First-principles data

Task: estimate the DFT-PBE result for manganese(III) oxide (space group R3̄, #148).
Answer: volumetric mass density 5.18 g/cm3, energy relative to the most stable decomposition products 8 meV per atom and cohesive energy of the solid 5.07 eV/atom
Measurements on Mn2O3 (Ia-3) find a cohesive energy of 2267.9 kJ/mol, or 4.701 eV per atom (298.15 K, atomisation enthalpy at 298 K). Measurements on Mn2O3 (phase not stated) find a density of 4.89 g/cm³ (298 K).